DFT results

Crystal & Space group & Case & Theory & Calculated E_g [eV] \\
\hline
ordered AlSeCl₀.₅Br₀.₅ & Cm & at the lattice parameters of Al₂Te₂ClBr & HISS+SOC & 4.19 \\
intermetallic NbPtAl₂ & P4/mmm & - & SCAN & 0.00 \\